Calculated properties

| Crystal | Symmetry | Method | Formation energy [eV per atom] |
|---|---|---|---|
| tetragonal LaIr₂Zn₂ | I4/mmm | DFT-PBEsol | -0.33 |